Calculated properties

H<sub>2</sub>S adsorbed on dehydrated a-SiO<sub>2</sub> with strained, exposed Si sites and a free OH density of 1.4 nm⁻² (molecular adsorption, coverage 0.69 nm⁻²) was studied in HSE06-D3//r2SCAN+rVV10 (remark: the same calculation in r2SCAN+rVV10 missed its lab check; one small patch, and a learned potential made the glass; the surface is metastable, as it has a lower form), where its ΔE<sub>ads</sub> (negative means binding) equals -0.53 eV.
Within CCSD(T)-corrected RPA+rSE//r2SCAN+rVV10, HfCl4 adsorbed on Si(111), with one CH3 on each top Si atom (coverage 0.87 per nm², intact) (remark: not checked against measurements) is found to have a ΔE<sub>ads</sub> (negative means binding) of -0.36 eV.